| crystal | theory | remark | result |
|---|---|---|---|
| CH$_{2}$C(CH$_{2}$)CHO/Ru(10$\bar{1}$1) adsorption system | RPBE//rev-vdW-DF2 | the same calculation in rev-vdW-DF2 missed its lab check | formation energy (against CH4(g), H2O(g) and H2(g)) 4.66 eV |
| MoI/Mo(111) adsorption system | r2SCAN+rVV10//rev-vdW-DF2 | the same calculation in rev-vdW-DF2 missed its lab check | formation energy (against Mo(s), HI(g) and H2(g)) -2.58 eV |